PuCl3 (P63/m); r2SCAN and HSE06; ν of the strongest IR band: 143 cm-1